DFT results

| Compound | Space group | Functional | Result | measured |
|---|---|---|---|---|
| zinc-blende InP | F-43m | r2SCAN+rVV10 | mean linear thermal expansion (100 K) 0.8 ppm/K; mean linear thermal expansion (200 K) 3.4 ppm/K; mean linear thermal expansion (300 K) 4.3 ppm/K; mean linear thermal expansion (400 K) 4.7 ppm/K; mean linear thermal expansion (500 K) 4.9 ppm/K; mean linear thermal expansion (700 K) 5.1 ppm/K | linear thermal expansion coefficient 4.6 10⁻⁶/K (sphalerite, 300 K) |
| luzonite Ga<sub>3</sub>AlAs<sub>4</sub> | P-43m, no. 215 | r2SCAN | mean linear thermal expansion (1000 K) 6.8 ppm/K; mean linear thermal expansion (1300 K) 6.8 ppm/K | - |
| wurtzite magnesium selenide | - | r2SCAN+rVV10 | mean linear thermal expansion (1000 K) 6.4 ppm/K; mean linear thermal expansion (1300 K) 6.4 ppm/K | - |
| SrAu3In3 | Pmmn | r2SCAN | mean linear thermal expansion (100 K) 15.8 ppm/K; mean linear thermal expansion (200 K) 17.7 ppm/K; mean linear thermal expansion (300 K) 18.2 ppm/K; mean linear thermal expansion (400 K) 18.3 ppm/K; mean linear thermal expansion (500 K) 18.4 ppm/K; mean linear thermal expansion (700 K) 18.5 ppm/K | - |
| orthorhombic TiTa<sub>2</sub>C<sub>3</sub> | Immm, no. 71 | r2SCAN | mean linear thermal expansion (1000 K) 7.5 ppm/K; mean linear thermal expansion (1300 K) 7.6 ppm/K | - |
| SrRu4Sb12 | Im-3 | r2SCAN | mean linear thermal expansion (1000 K) 9.9 ppm/K; mean linear thermal expansion (1300 K) 10.1 ppm/K | - |
| cubic Lu<sub>3</sub>Ga<sub>5</sub>O<sub>12</sub> (lutetium gallium garnet) | Ia-3d, no. 230 | r2SCAN | mean linear thermal expansion (1000 K) 9.1 ppm/K; mean linear thermal expansion (1300 K) 9.2 ppm/K | - |
| monoclinic Ca<sub>3</sub>TeO<sub>6</sub> (calcium orthotellurate) | P2<sub>1</sub>/c, no. 14 | r2SCAN | mean linear thermal expansion (100 K) 3.9 ppm/K; mean linear thermal expansion (200 K) 7.4 ppm/K; mean linear thermal expansion (300 K) 9.0 ppm/K; mean linear thermal expansion (400 K) 9.9 ppm/K; mean linear thermal expansion (500 K) 10.3 ppm/K; mean linear thermal expansion (700 K) 10.7 ppm/K | - |
| hexagonal TaRu<sub>7</sub> | P-6m2, no. 187 | r2SCAN | mean linear thermal expansion (1000 K) 7.3 ppm/K; mean linear thermal expansion (1300 K) 7.4 ppm/K | - |
| Zn4TeSe3 | R3m | r2SCAN+rVV10 | mean linear thermal expansion (1000 K) 8.2 ppm/K; mean linear thermal expansion (1300 K) 8.2 ppm/K | - |
| orthorhombic Ta<sub>5</sub>B<sub>6</sub> | Cmmm, no. 65 | r2SCAN | mean linear thermal expansion (1000 K) 6.8 ppm/K; mean linear thermal expansion (1300 K) 6.9 ppm/K | - |
| hexagonal WMoSe<sub>4</sub> | P-6m2, no. 187 | r2SCAN+rVV10 | mean linear thermal expansion (1000 K) 8.0 ppm/K; mean linear thermal expansion (1300 K) 8.1 ppm/K | - |
| NbMnSi | P-62m | r2SCAN | mean linear thermal expansion (100 K) 3.5 ppm/K; mean linear thermal expansion (200 K) 6.6 ppm/K; mean linear thermal expansion (300 K) 7.7 ppm/K; mean linear thermal expansion (400 K) 8.2 ppm/K; mean linear thermal expansion (500 K) 8.5 ppm/K; mean linear thermal expansion (700 K) 8.7 ppm/K | - |
| Heusler Co2MnSi | Fm-3m | r2SCAN | mean linear thermal expansion (1000 K) 9.5 ppm/K; mean linear thermal expansion (1300 K) 9.6 ppm/K | - |
| X2-yttrium orthosilicate | C2/c, no. 15 | r2SCAN | mean linear thermal expansion (1300 K) 7.3 ppm/K | - |
| cubic In<sub>7</sub>GaP<sub>8</sub> | F-43m, no. 216 | r2SCAN+rVV10 | mean linear thermal expansion (100 K) 1.1 ppm/K; mean linear thermal expansion (200 K) 3.7 ppm/K; mean linear thermal expansion (300 K) 4.6 ppm/K; mean linear thermal expansion (400 K) 5.0 ppm/K; mean linear thermal expansion (500 K) 5.2 ppm/K; mean linear thermal expansion (700 K) 5.4 ppm/K | - |
| 1T-hafnium ditelluride | - | r2SCAN+rVV10 | mean linear thermal expansion (100 K) 12.7 ppm/K; mean linear thermal expansion (200 K) 14.2 ppm/K; mean linear thermal expansion (300 K) 14.4 ppm/K; mean linear thermal expansion (400 K) 14.4 ppm/K; mean linear thermal expansion (500 K) 14.4 ppm/K; mean linear thermal expansion (700 K) 14.2 ppm/K | - |
| hexagonal delafossite YCuO<sub>2</sub> | - | r2SCAN | mean linear thermal expansion (1000 K) 4.1 ppm/K; mean linear thermal expansion (1300 K) 4.2 ppm/K | - |
| orthorhombic Ti<sub>3</sub>B<sub>4</sub> | Immm, no. 71 | r2SCAN | mean linear thermal expansion (1000 K) 8.1 ppm/K; mean linear thermal expansion (1300 K) 8.3 ppm/K | - |
| cubic LaIr<sub>2</sub> | Fd-3m, no. 227 | r2SCAN | mean linear thermal expansion (100 K) 7.1 ppm/K; mean linear thermal expansion (200 K) 8.3 ppm/K; mean linear thermal expansion (300 K) 8.6 ppm/K; mean linear thermal expansion (400 K) 8.7 ppm/K; mean linear thermal expansion (500 K) 8.8 ppm/K; mean linear thermal expansion (700 K) 8.9 ppm/K | - |
| monoclinic Al<sub>4</sub>TiO<sub>8</sub> | C2/m, no. 12 | r2SCAN | mean linear thermal expansion (200 K) 2.9 ppm/K; mean linear thermal expansion (300 K) 4.5 ppm/K; mean linear thermal expansion (400 K) 5.5 ppm/K; mean linear thermal expansion (500 K) 6.0 ppm/K; mean linear thermal expansion (700 K) 6.6 ppm/K; mean linear thermal expansion (1000 K) 7.0 ppm/K | - |
| In3GaP4 | P-43m | r2SCAN | mean linear thermal expansion (100 K) 1.5 ppm/K; mean linear thermal expansion (200 K) 4.2 ppm/K; mean linear thermal expansion (300 K) 5.2 ppm/K; mean linear thermal expansion (400 K) 5.6 ppm/K; mean linear thermal expansion (500 K) 5.8 ppm/K; mean linear thermal expansion (700 K) 6.0 ppm/K | - |
| η-manganese(II) nitride | - | r2SCAN | mean linear thermal expansion (1000 K) 11.8 ppm/K | - |
| cubic ZrB<sub>12</sub> (zirconium dodecaboride) | Fm-3m, no. 225 | r2SCAN | mean linear thermal expansion (100 K) 2.3 ppm/K; mean linear thermal expansion (200 K) 3.8 ppm/K; mean linear thermal expansion (300 K) 5.3 ppm/K; mean linear thermal expansion (400 K) 6.5 ppm/K; mean linear thermal expansion (500 K) 7.3 ppm/K; mean linear thermal expansion (700 K) 8.2 ppm/K | - |
| hexagonal VS (vanadium monosulfide) | P6<sub>3</sub>/mmc, no. 194 | r2SCAN | mean linear thermal expansion (100 K) 4.2 ppm/K; mean linear thermal expansion (200 K) 8.6 ppm/K; mean linear thermal expansion (300 K) 10.1 ppm/K; mean linear thermal expansion (400 K) 10.7 ppm/K; mean linear thermal expansion (500 K) 11.0 ppm/K; mean linear thermal expansion (700 K) 11.3 ppm/K | - |
| Cu2Nb8O21 | C2/m | r2SCAN | mean linear thermal expansion (100 K) 1.7 ppm/K; mean linear thermal expansion (200 K) 3.8 ppm/K; mean linear thermal expansion (300 K) 5.1 ppm/K; mean linear thermal expansion (400 K) 5.7 ppm/K; mean linear thermal expansion (500 K) 6.1 ppm/K; mean linear thermal expansion (700 K) 6.5 ppm/K | - |
| BaHf(BO3)2 | R-3c | r2SCAN | mean linear thermal expansion (1000 K) 6.2 ppm/K; mean linear thermal expansion (1300 K) 6.3 ppm/K | - |
| geikielite (MgTiO3) | R-3 | r2SCAN | mean linear thermal expansion (1000 K) 10.5 ppm/K; mean linear thermal expansion (1300 K) 10.7 ppm/K | - |
| tetragonal MgZnSi<sub>2</sub>P<sub>4</sub> | I-4, no. 82 | r2SCAN | mean linear thermal expansion (100 K) 0.9 ppm/K; mean linear thermal expansion (200 K) 3.5 ppm/K; mean linear thermal expansion (300 K) 4.8 ppm/K; mean linear thermal expansion (400 K) 5.4 ppm/K; mean linear thermal expansion (500 K) 5.8 ppm/K; mean linear thermal expansion (700 K) 6.1 ppm/K | - |
| corundum-type indium oxide | R-3c, no. 167 | r2SCAN | mean linear thermal expansion (1000 K) 8.0 ppm/K; mean linear thermal expansion (1300 K) 8.1 ppm/K | - |
| rhombohedral Y<sub>6</sub>WO<sub>12</sub> | R-3, no. 148 | r2SCAN | mean linear thermal expansion (1000 K) 9.7 ppm/K; mean linear thermal expansion (1300 K) 9.8 ppm/K | - |
| rhombohedral ZnIn<sub>2</sub>SnO<sub>6</sub> | R3, no. 146 | r2SCAN | mean linear thermal expansion (1000 K) 9.2 ppm/K; mean linear thermal expansion (1300 K) 9.3 ppm/K | - |